Computed values

compound & space group & method & E$_{f}$ [eV/atom] \\
\hline
Zn$_{6}$GaBi & R$\bar{3}$m, #166 & PET-MAD-S 1.6 (machine-learned potential) & 0.2 \\